DFT results

Calculations on a neutral Au vacancy in Sr2AuIn3 (Cm) (24-atom cell) with r²SCAN yield a near-Fermi-level density of states (DOS, window half-width ≈ 0.4 eV) of 0.440 states/eV per atom.

With r²SCAN+SOC, we obtain for Si substituting for P (3-fold site) in In3B2P2As3 (Cm) (1 in 6) a near-Fermi-level density of states (DOS, window half-width ≈ 0.4 eV) of 0.120 states/eV per atom.